Simulation summary

Zr2Rh4NiPd (Cmmm, #65) by MS0 (remark: doubtful: it includes the strain energy of another functional's geometry) -> formation energy per atom -0.7 eV atom⁻¹
Sb2Te3 (R-3c) by r2SCAN -> formation energy per atom 0.0 eV atom⁻¹; vs observed: Sb2Te3 (rhombohedral, R-3m): formation enthalpy = -56.5 kJ/mol, or -0.117 eV/atom (298 K)
YAlSi2 (P-3m1) by PET-OMat-S (machine-learned potential) -> formation energy per atom -0.4 eV atom⁻¹
Nb3Mo13 (Amm2, #38) by HSE06 (remark: doubtful: it includes the strain energy of another functional's geometry) -> formation energy per atom -0.1 eV atom⁻¹
Hf3AlAs (Cmcm, #63) by r2SCAN -> formation energy per atom -0.5 eV atom⁻¹
USiS (P4/nmm) by PBEsol -> formation energy per atom -1.0 eV atom⁻¹
Hf5Mo2 (I4/mmm, #139) by r2SCAN -> formation energy per atom 0.0 eV atom⁻¹
tritin tetraoxide (Pbam, #55) by r²SCAN+rVV10 (remark: doubtful: it includes the strain energy of another functional's geometry) -> formation energy per atom -1.6 eV atom⁻¹
TaNbW6 (Amm2, #38) by r2SCAN -> formation energy per atom -0.1 eV atom⁻¹
SrRuTeO6 (P-31m, #162) by PBEsol -> formation energy per atom -1.5 eV atom⁻¹
Mn5Pt4Au (P4/mmm) by PET-OMat-S (machine-learned potential) (remark: not the ground state) -> formation energy per atom -0.3 eV atom⁻¹
MoRhCo6 (P4/mmm) by LDA (remark: doubtful: it includes the strain energy of another functional's geometry) -> formation energy per atom 0.0 eV atom⁻¹
Cr2Ru (Fd-3m, #227) by LAK (remark: doubtful: it includes the strain energy of another functional's geometry) -> formation energy per atom 0.5 eV atom⁻¹
InGaAl2Sb4 (R3m, #160) by LDA (remark: doubtful: it includes the strain energy of another functional's geometry) -> formation energy per atom -0.1 eV atom⁻¹
Hg2Zn2STe3 (Pmmm, #47) by MACE-MPA-0 (machine-learned potential) -> formation energy per atom -0.1 eV atom⁻¹
SrMg4Ge3 (P4/mmm, #123) by r2SCAN -> formation energy per atom -0.5 eV atom⁻¹
La2Y2PtCu3 (Cm) by HSE06 (remark: doubtful: it includes the strain energy of another functional's geometry) -> formation energy per atom -0.5 eV atom⁻¹
Ni9SbSn2 (P4/mmm, #123) by r2SCAN (remark: doubtful: it includes the strain energy of another functional's geometry) -> formation energy per atom -0.1 eV atom⁻¹
Zr4Te5S3 (Cm, #8) by r²SCAN+rVV10 (remark: doubtful: it includes the strain energy of another functional's geometry) -> formation energy per atom -1.3 eV atom⁻¹
Pt3Ni2Al (Cmmm, #65) by r2SCAN (remark: doubtful) -> formation energy per atom -0.5 eV atom⁻¹
Ba4Au2O (P2_1/m, #11) by MS-B86bl (remark: doubtful: it includes the strain energy of another functional's geometry) -> formation energy per atom -1.1 eV atom⁻¹
LaNi4Si (Cmmm, #65) by RPA@r²SCAN (remark: doubtful: it includes the strain energy of another functional's geometry) -> formation energy per atom -0.4 eV atom⁻¹
Pt6InSb (P4/mmm) by LDA (remark: doubtful: it includes the strain energy of another functional's geometry) -> formation energy per atom -0.3 eV atom⁻¹
PtAg3Au3In5 (P3m1) by PET-OMat-S (machine-learned potential) -> formation energy per atom -0.1 eV atom⁻¹
Ti5Ga (Cmmm, #65) by PBEsol -> formation energy per atom -0.2 eV atom⁻¹
MgTiTe2 (P6_3/mmc, #194) by PET-OMat-S (machine-learned potential) -> formation energy per atom -0.6 eV atom⁻¹
Li2CuAsS4 (I-42m) by HSE06 (remark: doubtful: it includes the strain energy of another functional's geometry) -> formation energy per atom -0.7 eV atom⁻¹
V2GaS4 (I4_1/amd, #141) by PET-OMat-S (machine-learned potential) -> formation energy per atom -0.8 eV atom⁻¹
C18H10F2N2Se4 (P-1, #2) by r2SCAN (remark: doubtful: it includes the strain energy of another functional's geometry) -> formation energy per atom -0.1 eV atom⁻¹
Co3Ni (P4/mmm, #123) by LDA -> formation energy per atom 0.0 eV atom⁻¹
Mo3VTe8 (Imm2, #44) by MS0 (remark: doubtful: it includes the strain energy of another functional's geometry) -> formation energy per atom -0.3 eV atom⁻¹
MgZnO2 (Pna2_1, #33) by MACE-MPA-0 (machine-learned potential) -> formation energy per atom -2.2 eV atom⁻¹